Calculated properties

| compound | symmetry | case | method | remark | ⁶⁹Ga isotropic hyperfine coupling [MHz] | Ga-69 dipolar hyperfine constant A_dip (A∥ = A_iso + 2A_dip) [MHz] |
|---|---|---|---|---|---|---|
| zinc blende gallium(III) arsenide | - | oxygen replacing arsenic adjacent to boron replacing gallium, charge 0, spin 1/2, about C3v symmetry, nucleus: Ga with 4 As at 2.44 to 2.49 Å, 3.9 Å from the atom with the most spin, mean of 6 alike | PBEsol on HSE06 geometries | this charge is never the stable one; the isotropic part lacks core polarization | 45.1 | 1.20 |
| wurtzite gallium(III) nitride | P6_3mc | lithium replacing gallium adjacent to arsenic replacing nitrogen, charge +1, spin 1/2, about C1 symmetry, nucleus: Ga with 4 N at 1.93 to 1.97 Å and 1 Li at 2.58 Å, 4.12 Å from the atom with the most spin | PBEsol on HSE06 geometries | a lower, rearranged state exists; the isotropic part lacks core polarization | -15.1 | 2.00 |
| beta-gallia | - | tin replacing gallium adjacent to nitrogen replacing oxygen, charge +1, spin 1/2, on the Ga site with 6 O at a mean 2.00 Å and the O site with 3 Ga at a mean 1.87 Å, about Cs symmetry, nucleus: Ga with 4 O at 1.82 to 1.89 Å, 3.46 Å from the atom with the most spin, mean of 2 alike | DD-PBE0 on HSE06 geometries | the isotropic part lacks core polarization | -7.20 | 0.35 |
| 3C-gallium(III) phosphide | - | hydrogen at an interstitial site adjacent to oxygen replacing phosphorus, charge +1, spin 1/2, about Cs symmetry, nucleus: Ga with 1 H at 2.19 Å and 3 P at 2.33 to 2.34 Å, with the most spin | PBEsol on HSE06 geometries | this charge is never the stable one; the isotropic part lacks core polarization | 546 | 84.8 |